DFT results

Ge4S2SeTe [Pm] was studied in HSE06@PBE, where its computed smallest direct gap equals 1.195 eV.
Within DFT (PBEsol), LaAgSb2 [P4/nmm] is found to have a density of states within about 0.2 eV of the Fermi level of 0.266 states/eV per atom.
CuAu-I ordered InGaAs2 (4.5 GPa) was studied in PET-MAD-S 1.6 (machine-learned potential), where its lowest optical phonon at the zone centre (negative if imaginary) equals 58.51 cm⁻¹.
Within DFT (PBEsol), BaAg2S2 [P-3m1] (ε_biax = +1.5% in the (10-10) plane) is found to have an energy relative to the unstrained cell of 3.349 meV/atom and a mean in-plane stress, positive in tension of 1.537 GPa.
NaCl-type BaSe was studied in DFT (r2SCAN), where its shear modulus (Hill average) equals 23.16 GPa, its Young's modulus (Hill average) equals 57.85 GPa, its elastic constant C11 equals 88.47 GPa, its elastic constant C12 equals 13.32 GPa and its elastic constant C44 equals 16.58 GPa.
Within DFT (r2SCAN), SnSi3C4 [P-43m] (under uniaxial strain of -1.2% in the [111] direction) is found to have an energy relative to the unstrained cell of 2.510 meV/atom and a uniaxial stress, positive in tension of -5.686 GPa.
Within DFT (PBEsol), Ge9Si5 [R3m] is found to have a formation energy of 0.02 eV per atom.
Li2Mg3As2Se [P4/mmm] was studied in DFT (PBE), where its formation energy equals -0.71 eV per atom.
GaP [R-3m] (ε_biax = +2.4% in the (0001) plane) was studied in DFT (PBEsol) (remark: doubtful), where its static dielectric constant equals 14.3. Experiment gives unstrained GaP (F-43m) a static permittivity of 11.2 (300 K).
Within DFT (PBEsol), PbSnCdSe3 [I4mm] (at 8 GPa) is found to have a change in volume of -10.60 %.
SiGeO4 [P21/c] was studied in DFT (r2SCAN), where its hole mass (harmonic mean over directions) equals 1.282 m_e.
Mn3SnO [P-4m2] was studied in hybrid DFT (HSE06), where its largest spin moment on one atom equals 4.297 μB.
In2NSb [R3m] was studied in DFT (PBEsol), where its volume equals 23.5 Å³ per atom.
WTiO4 [Cmmm] (under uniaxial strain of +1.2% in the [100] direction) was studied in DFT-LDA, where its density of states within about 0.2 eV of the Fermi level equals 0.566 states/eV per atom, its energy relative to the unstrained cell equals 2.622 meV/atom and its uniaxial stress, positive in tension equals 6.534 GPa.
MgZn6O7 [R3m] (ε_biax = +2% in the (0001) plane) was studied in DFT (PBEsol), where its hole mass (harmonic mean over directions) equals 0.502 m_e, its energy relative to the unstrained cell equals 6.937 meV/atom and its mean in-plane stress, positive in tension equals 4.822 GPa.
Within PBE+D3(BJ), diamond (C) is found to have a Poisson's ratio (Hill average) of 0.073, a Vickers hardness (empirical estimate) of 79.78 GPa, a longitudinal speed of sound in a polycrystal of 18.00 km/s, a transverse speed of sound in a polycrystal of 12.21 km/s and an elastic Debye temperature of 2229 K. In the lab, it shows a Poisson's ratio of 0.07 (diamond, indenter), a Vickers hardness of 10000 kgf/mm² (diamond, natural), a longitudinal speed of sound of 18200 m/s, or 18.2 km/s (diamond, natural diamond), a transverse speed of sound of 12.8 km/s (diamond) and a Debye temperature of 1860 K (diamond, approximate).
Within DFT (PBE), CuBi2LaSe5 [P3m1] (in the CuBi2InSe5 lattice) is found to have a computed smallest direct gap of 0.372 eV.
Within DFT (r2SCAN), Se [C2/m] is found to have a mean Fermi velocity of 6.058 10⁵ m/s.
Ca3BN2Br3 [R32] (ε_biax = +1% in the (0001) plane) was studied in DFT (r2SCAN), where its strain normal to the (0001) plane equals -0.755 %.
Within SevenNet-0 (machine-learned potential), cubic BaSnO3 [Pm-3m] is found to have a formation energy of -2.23 eV per atom.
SrAgMnAs2 [I-4m2] (in the SrCuMnAs2 lattice) was studied in LAK, where its magnetic moment equals 0.81 μB per atom.
Within vdW-DF2, Pt3PdGeSi3 [Pm] (ε_biax = +1.5% in the (100) plane) is found to have a volume of 17.9 Å³ per atom.
HfZrCN [P4/mmm] was studied in DFT (PBE), where its lowest optical phonon at the zone centre (negative if imaginary) equals 182.1 cm⁻¹.
Within DFT (PBEsol), CsRbGe2Cl6 [Pm] (under uniaxial strain of +1.6% in the [100] direction) is found to have an energy relative to the unstrained cell of 0.130 meV/atom and a uniaxial stress, positive in tension of 0.234 GPa.